Crystal & System & Method & Remark & Ru 3d5/2 binding energy (referenced to the Fermi level, calibrated to one measured line) [eV] & Ru 3d5/2 core-level shift with respect to the substrate line [eV] \\
\hline
Ru(0001), with a quarter layer of O in hcp hollows (2×2) & surface Ru atom (bonded to 9 Ru, and to C of the adsorbate; 1.1 Å below the adsorbate-free surface's top heavy atom) beside intact adsorbed CpH, coverage 0.99 per nm² & RPBE ΔSCF on r²SCAN+rVV10 geometries & its lab check passed, but had no case like this; a bond of the surface opens & 279.64 & -0.35 \\